DFT-HSE06 run on interstitial C near the interface of SiO2 on the polar faces of 4H-SiC, 6.8 Å into the 4H-SiC from interface 1, the Si face, (0001), of 4H-SiC against SiO2, bonded to 1 C + 2 Si at charge +2, bonded to 1 C + 3 Si at charge -2 (remark: one site in one model; this method missed its lab check) finished: isotropic C-13 hyperfine coupling of the atom with the most spin (charge state -1) = 54.9 MHz